DFT results

perovskite TmGaO3 (temperature: 300, grain: 20) was studied in r²SCAN, where its κ_L,c(300 K) from DFT (r2SCAN) + phonon BTE equals 6.76 W m-1 K-1.

ScAlCO (space group R-3m) (temperature: 300, grain: 20) was studied in r²SCAN, where its κ_L,c(300 K) from DFT (r2SCAN) + phonon BTE equals 17.10 W m-1 K-1.

Within r²SCAN, Mg2ZnTe3 (space group Cmc2_1) (temperature: 300) is found to have a κ_L,c(300 K) from DFT (r2SCAN) + phonon BTE of 10.81 W m-1 K-1.

Within r²SCAN, Rb2BaO2 (space group Pbcn) (temperature: 300) is found to have a κ_L,c(300 K) from DFT (r2SCAN) + phonon BTE of 0.98 W m-1 K-1.

Within r²SCAN, Zn3Ga2Se6 (space group Cm) (temperature: 300, grain: 20) is found to have a κ_L,c(300 K) from DFT (r2SCAN) + phonon BTE of 7.19 W m-1 K-1.

Mg3ZnS4 (space group Pmn2_1) (temperature: 300) was studied in r²SCAN+rVV10, where its κ_L,c(300 K) from DFT (r2SCAN) + phonon BTE equals 14.16 W m-1 K-1.

Mg4ZnSe5 (space group Cmc2_1) (temperature: 300) was studied in r²SCAN, where its κ_L,c(300 K) from DFT (r2SCAN) + phonon BTE equals 13.96 W m-1 K-1.

Within r²SCAN, CuGaSeS (space group Cc) (temperature: 300) is found to have a κ_L,c(300 K) from DFT (r2SCAN) + phonon BTE of 8.56 W m-1 K-1.